{"compound": "aluminum tantalum niobium oxide Al2TaNbO8", "space_group": "Pnc2", "system": "at p = 12 GPa", "method": "TPSS", "hole mass (harmonic mean over directions) [m_e]": 1.408}
{"compound": "Na3CrH6", "space_group": "C2/m", "method": "HSEsol", "remark": "doubtful", "hole mass (harmonic mean over directions) [m_e]": 1.406}
{"compound": "C8H6Cl4", "space_group": "P-1", "system": "in the unit cell of C8H6Br4", "method": "HSE06+D3(BJ)", "remark": "doubtful", "hole mass (harmonic mean over directions) [m_e]": 3.714}
{"compound": "beta-NaC2N3", "method": "r2SCAN meta-GGA", "remark": "doubtful", "hole mass (harmonic mean over directions) [m_e]": 3.673}
{"compound": "wolframite indium niobate", "system": "+0.8% [100] uniaxial strain", "method": "r2SCAN meta-GGA", "hole mass (harmonic mean over directions) [m_e]": 1.954, "energy relative to the unstrained cell [meV/atom]": 0.316, "uniaxial stress, positive in tension [GPa]": 1.187}
{"compound": "magnesium silver chloride MgAgCl3", "space_group": "P2_1/m", "method": "DFT (PBEsol)", "remark": "doubtful", "hole mass (harmonic mean over directions) [m_e]": 1.869}
{"compound": "anti-K2NiF4-type K4OBr2", "system": "+1% [110] uniaxial strain", "method": "vdW-DF-cx", "remark": "doubtful", "hole mass (harmonic mean over directions) [m_e]": 1.513}
{"compound": "bismuth telluride", "space_group": "P-3m1", "system": "+1% biaxial strain parallel to (0001)", "method": "r2SCAN+D3(BJ)", "hole mass (harmonic mean over directions) [m_e]": 0.308, "energy relative to the unstrained cell [meV/atom]": 1.457, "mean in-plane stress, positive in tension [GPa]": 0.664, "experiment": "unstrained Bi2Te3 (R-3m): hole mass 0.2 m_e (300 K)"}